Calculated properties

A substitutional titanium impurity at the zirconium site adjacent to a substitutional fluorine impurity at the oxygen site in monoclinic zirconia (#14) (charge 0, spin 1/2, on the O site with 3 Zr at a mean 2.09 Å, about C1 symmetry, nucleus: Ti with 6 O at 2.03 to 2.27 Å and 1 F at 2.14 Å, part of the defect and with the most spin) was studied in r²SCAN on HSE06 geometries, where its local spin population from Voronoi analysis equals 0.874 electrons.
S on C's site next to interstitial F in 4H-SiC (P63mc) (4H polytype, charge 0, spin 1/2, on the hexagonal site of C, about Cs symmetry, nucleus: Si with 4 C at 1.88 to 1.89 Å, 2.73 Å from the atom with the most spin) was studied in PBEsol on HSE06 geometries (remark: probably depends on the cell's size; a mean over unlike nuclei or directions), where its local spin population from Voronoi analysis equals 0.042 electrons.